Simulation summary

With harmonic transition-state theory on RPBE//rev-vdW-DF2, we obtain for the reaction Mo(CO)6* → Mo(CO)5* + CO* on Si-terminated Mo5Si3(110) (remark: the reactant is unbound in this method, so this means little) a log10(k_1/s⁻¹), forward step, T = 200 °C of -3.5, a log10(k_1/s⁻¹), forward step, T = 300 °C of -0.8 and a log10(k_1/s⁻¹), forward step, T = 400 °C of 1.0.

With r²SCAN-D4/SMD//B3LYP-D4, we obtain for the aqueous cleavage of the Si-O bond of SiH(SiH3)2-OH (a cluster model of silicon) by water (helped by H3PO4) (3 extra explicit H2O, [etchant] = 1 M, associative pathway) (remark: this method missed its lab check) an overall free-energy barrier ΔG‡ (25 °C, largest climb from the reactants or any earlier minimum) of 63.6 kJ/mol and a lg(k/s⁻¹) per bond from Eyring theory at 25 °C and c(etchant) = 1 mol/L of 1.7.

With r²SCAN with HSE06 band edges, we obtain for B_Mg in cubic MgZn₇Se₈ (No. 216) (atomically ordered alloy) (remark: this method missed its lab check) a maximum stable charge state of 1 e and a lower end of the stable charge-state range of 0.00 e.

Calculations on the Al_Ti-Hᵢ complex in tetragonal SrTiO₃ (No. 140) (0 charge state, slightly distorted from Cs to C1 symmetry) with HSE06 at r²SCAN's lattice (remark: the perfect host has unstable modes in r2SCAN) yield a hydrogen–oxygen bond distance in the defect center of 0.964 Å, a H···A distance (A = nearest acceptor faced by the defect H, here O) of 1.93 Å and an average distance between the defect Al atom and 6 neighboring O atoms of 1.924 Å.

With TASK, we obtain for a Si vacancy containing 2 H atoms close to the interface between Si₂N₂O and the underlying Si(001) (located in Si, interface 1 at a distance of 3.5 Å) (remark: one site in one model; includes a wider rearrangement of the stack; an unsure charge correction; a broken-symmetry spin state; the same calculation in HSE06 missed its lab check) an ε(+1/0) − E_VBM, Si of 0.67 eV.

With DD-PBE0 on HSE06 geometries, we obtain for the N_O-Hᵢ complex in θ-Al₂O₃ (charge -1, spin 1/2, on the O site with 3 Al at a mean 1.83 Å, about Cs symmetry, nucleus: Al with 6 O at 1.82 to 2.01 Å, 4.1 Å from the atom with the most spin, mean of 2 alike) (remark: this charge is never the stable one) a ²⁷Al quadrupolar coupling constant of -4.20 MHz and a Voronoi spin population of the atom of 0.006 electrons.

Calculations on an In atom (with a share of the trapped electrons; neighbours O at 2.04, 2.23, 2.25, 2.37 and 2.39 Å; nearest metal In at 2.87 Å; 1.96 Å from the defect) at an O vacancy (charge 0; the missing O was bonded to 3 In and 1 Ga; nearest metals In at 1.8 Å, In at 2.0 Å, Ga at 2.1 Å, In at 2.7 Å and Ga at 3.7 Å) in amorphous oxide of In and Ga in the atomic ratio 3:1 with r²SCAN ΔSCF (remark: not checked against measurements; a learned potential made the glass; it may ionize in a larger cell) yield a XPS chemical shift ΔE_b of the In 3d level relative to its mean in the defect-free film of -0.65 eV.

With r²SCAN on HSE06 geometries, we obtain for Ge on Al's site next to interstitial N in wurtzite AlN (P63mc) (charge +1, spin 1/2, about Cs symmetry, nucleus: Al with 4 N at 1.86 to 1.88 Å, 1.88 Å from the atom with the most spin) a ²⁷Al quadrupolar coupling constant of 8.83 MHz and a Voronoi spin population of the atom of 0.005 electrons.

With r²SCAN, we obtain for the Σ7 (21-30)[0001] symmetric tilt grain boundary in hcp Ru (tensile test normal to the boundary, 0 K, zero in-plane strain, 54-site bicrystal, min. width 4.3 Å, GB separation 12 Å, 450 eV cutoff, strain defined on the clean bicrystal length) a maximally elongated Ru–Ru bond length, 0% strain of 2.92 Å and a maximum void radius (center to nearest nucleus) at 0% strain of 2.0 Å.

With r²SCAN, we obtain for an O vacancy with one H 3.4 Å away (charge 0; as H on metal; the missing O was bonded to 1 Ga and 3 Zn; the metals nearest to the vacant site are Ga at 1.6 Å, Zn at 1.9 Å, Zn at 2.4 Å, Zn at 2.5 Å and Zn at 3.3 Å) in amorphous Ga-Zn oxide (Ga:Zn = 1:5) (remark: not checked against measurements; a learned potential made the glass; the structure isn't a minimum in HSE06; this form is never the stable one in HSE06) a standard deviation of the full EPR spectrum due to In, Ga and H hyperfine splittings of 48.8 mT, a square root of the second central moment of the full EPR spectrum due to In, Ga and H hyperfine interactions without the nucleus contributing most of 0.2 mT and a spin-density participation ratio normalised to a cell of about 150 atoms of 0.054.

Calculations on the Hf_Zr-Mg_Zr complex in m-ZrO₂ (charge -1, spin 1/2, about C1 symmetry, nucleus: O with 1 Mg at 2.18 Å, 1 Zr at 2.20 Å and 1 Hf at 2.23 Å, with the most spin) with PBEsol on HSE06 geometries (remark: this charge is never the stable one) yield a ¹⁷O Fermi contact term of -21.6 MHz, a uniaxial hyperfine constant b of the oxygen-17 nucleus (A∥ = a + 2b) of -89.8 MHz, a ¹⁷O C_Q of -9.95 MHz and a Voronoi spin population of the atom of 0.621 electrons.

Calculations on interstitial Ag in stibnite Sb2S3 (Pnma) with DD-RSH-CAM yield a distance between Ag and its nearest neighbor S in the +3 charge state of 2.49 Å, a distance between Ag and its nearest neighbor S in the +1 charge state of 2.40 Å and a distance between Ag and its nearest neighbor S in the -1 charge state of 2.52 Å.